Computed values

formula	space group	system	method	remark	result
TiAl	P4/mmm	C trapped at a vacancy of Ti, C next to 2 Al and 3 Ti, including the vacancy's formation, C taken from CH4 with release of H2, removed Ti referred to the pure element	PBEsol on rescaled r²SCAN geometries	not checked against measurements; run without spin, though r2SCAN would give the crystal moments; a site further from the vacancy may bind it more	solution energy (without zero-point energy) 2.99 eV; solution energy (with zero-point energy from r2SCAN) 2.44 eV
TiN(111), with a full layer of NH in the places of the next N	-	reaction N-H* + SiMe3(NMe2) → N-SiMe3* + HNMe2 (first ligand exchange), 0.93 nm² cell	RPBE//r²SCAN+rVV10	r2SCAN+rVV10 missed its lab check on barriers	activation barrier (from the adsorbed state) 3.17 eV; transition-state energy (relative to the separated reactants) 3.55 eV; reverse barrier (from the adsorbed products) 1.92 eV; overall barrier (largest rise from any state to a later one, desorption included) 3.55 eV
H atom transfer from adsorbed SiH3I to the Si-terminated NiSi2(111) surface, leaving SiH2I*	-	-	RPBE//rev-vdW-DF2	-	energy of the transition state relative to the gas-phase reactant 0.77 eV
B_i in the Mo(110)/a-Al2O3/Mo(110) stack with 6.2 excess O per nm²	-	1.2 Å from the electrode's outer plane at interface 1, 8.9×10¹³ per cm²	DFT-HSE06	one site in one model	number of Bader electrons that the electrode gains from the defect 0.30; Bader charge of the B atom 0.38 e
alpha-quartz SiO2	P3221	Fe on Si's site, net spin 4 μB at charge 0 and 5 μB at charge -1, in a metastable form at charge -1	DFT-r2SCAN	this method missed its lab check	transition level above valence band (0/-1) 2.11 eV; transition level below conduction band (0/-1) 4.50 eV
a shorted capacitor of wurtzite Al0.67Sc0.33N (0001) between Pt(111) electrodes	-	8 cation planes thick, ordered alloy with zigzag chains of the rarer cation, fcc Pt strained to fit the film, abrupt single-domain model, with Si in place of all the outermost cations at its top interface, at the top electrode	PBEsol with a finer k-mesh on r²SCAN+rVV10 geometries	the same calculation in r2SCAN+rVV10 missed its lab check; an electrode reconstructed; includes any change in the interface's bonding	change in the electron barrier on polarization switching (pointing away from the electrode minus toward it) -0.66 eV
aqueous conversion of [Sb(SO4)(OH)(H2O)3] (square pyramidal, singlet, ligand bound by 1 sulfuryl O) to [Sb(HSO4)(OH)2(H2O)2] (square pyramidal, singlet, ligand bound by 1 sulfuryl O, protonated at sulfuryl O)	-	balanced by liquid water; ligand, in any protonation state: sulfate	ωB97M-V/SMD//B3LYP-D4 with 12 explicit outer waters and a learned potential's vibrations	not checked against measurements; unsure by about 10 kJ/mol	standard Gibbs energy change at 25 °C 35.0 kJ/mol
Si(100)-2×1:H, with a single H on every dimer atom	-	reaction Si-H* + HfCp(OMe)3 → Si-OMe* + HfH(C5H5)(OMe)2 (HfCp(OMe)3 = (cyclopentadienyl)trimethoxohafnium), 1.18 nm² cell	optB88-vdW//r²SCAN+rVV10	r2SCAN+rVV10 missed its lab check on barriers; the saddle covers only part of the step	activation barrier (from the adsorbed state) 0.66 eV; transition-state energy (relative to the separated reactants) -0.06 eV
gas-phase reaction SiF3(NEt2) → SiF3 + NEt2	-	-	a collision-limit estimate on ωB97M(2)//PBE0-D3(BJ)	not checked against measurements	log10 of an upper bound on the high-pressure rate constant in s⁻¹ (200 °C) -29.4; log10 of an upper bound on the high-pressure rate constant in s⁻¹ (300 °C) -20.9; log10 of an upper bound on the high-pressure rate constant in s⁻¹ (400 °C) -14.9
amorphous InGaZnO4	-	Zn atom (bonded to 4 O; 3.91 Å from the defect) at an O vacancy (charge +2; the missing O was bonded to 2 Ga and 1 Zn; nearest metals Zn at 1.8 Å, Ga at 2.2 Å, Ga at 2.3 Å, Zn at 2.9 Å and Zn at 3.4 Å)	DFT-r2SCAN	not checked against measurements; a learned potential made the glass; without the cell's charged background, about 0.2 eV higher per unit of positive charge; with the core hole its sign may differ	initial-state Zn 1s binding-energy shift (relative to its element's mean in the defect-free film) -0.54 eV; initial-state Zn 1s binding-energy shift (relative to the same atom without the defect) -0.18 eV
orthorhombic Sr-Pb compound SrPb	Cmcm, orthorhombic	r2SCAN structure, axes c < a < b	DFT-PBEsol	-	ballistic conductance per area (across the (001) plane) 0.279 ×10¹⁵ S/m²; ballistic conductance per area (across the (100) plane) 0.215 ×10¹⁵ S/m²; ballistic conductance per area (across the (010) plane) 0.160 ×10¹⁵ S/m²; ballistic conductance per area (across the (110) plane) 0.219 ×10¹⁵ S/m²; ballistic conductance per area (across the (101) plane) 0.263 ×10¹⁵ S/m²; ballistic conductance per area (across the (011) plane) 0.266 ×10¹⁵ S/m²
diamond-cubic Ge	-	Be on a lattice site, charge -2, no free-carrier scattering	r²SCAN + T-matrix and Boltzmann transport	this method missed its lab check on dopants that give free carriers	threshold defect concentration (lowering the lattice thermal conductivity at 300 K by 10%) 3.4e+19 cm⁻³; threshold defect concentration (lowering the lattice thermal conductivity at 300 K by 50%) 5.1e+20 cm⁻³
reaction Ti(N(CH3)2)2Cl2* → Ti(N(CH3)2)Cl2* + N(CH3)2* on Si-terminated C54-TiSi2(111) precovered with 17.6 Si per nm²	-	1.36 nm² cell	RPBE//rev-vdW-DF2	the surface itself rearranges; the layer rearranges into a lower form than its reference; the layer has a lower arrangement that the search missed; the saddle has no imaginary mode on a rigid slab; counts from the reactant's rearranged layer; the search may have missed a lower arrangement of the layer; DFT didn't follow the whole path; the reactant is unbound in this method, so this means little	activation barrier from the adsorbed reactant 0.35 eV
barium-doped ZrO2, monoclinic P21/c polymorph, 3.12% cation-site substitution, 1.56% of O sites vacant as compensation	-	clamped to the polar phase's (111) plane at +3% biaxial strain, in its own lowest orientation, one quasi-random Zr31BaO63 cell	DFT-r2SCAN	not checked against measurements	mean static permittivity (at fixed strain) 22.1; static permittivity normal to the film (at fixed strain, with its long axis at about 55° to the film's normal, its twofold axis at about 55° to the film's normal and the normal within its obtuse angle) 22.6; mean optical permittivity 4.94; lowest principal static permittivity (at fixed strain) 18.1; middle principal static permittivity (at fixed strain) 23.2; highest principal static permittivity (at fixed strain) 25.1
vapor-phase ligand metathesis of MoBr4 with AlH3 giving MoHBr3 and AlH2Br	-	-	ωB97M-V//ωB97X-D3(BJ)	not checked against measurements	reaction enthalpy at 298 K -51.5 kJ/mol; Gibbs energy of reaction at 100 °C and 1 bar -64.6 kJ/mol; Gibbs energy of reaction at 200 °C and 1 bar -68.8 kJ/mol; Gibbs energy of reaction at 300 °C and 1 bar -73.2 kJ/mol; Gibbs energy of reaction at 400 °C and 1 bar -77.7 kJ/mol
In-Ga-Zn oxide (amorphous, 1:1:4 metal atomic ratio)	-	Zn atom (bonded to 4 O at 1.97 to 2.04 Å), defect-free, quenched sample 3	HSE06 on r²SCAN geometries	such values missed their lab check; a learned potential made the glass; the sign means little, as η is near 1	quadrupole coupling C_Q of ⁶⁷Zn 11.8 MHz